Simulation summary

| Formula | Space group | Theory | rms atomic displacement of zinc per Cartesian direction at 298 K [angstrom] | rms atomic displacement of iron per Cartesian direction at 298 K [angstrom] | rms atomic displacement of vanadium per Cartesian direction at 298 K [angstrom] | rms atomic displacement of oxygen per Cartesian direction at 298 K [angstrom] |
|---|---|---|---|---|---|---|
| Zn2Fe3VO8 | C2/m | r2SCAN+U | 0.074 | 0.070 | 0.063 | 0.072 |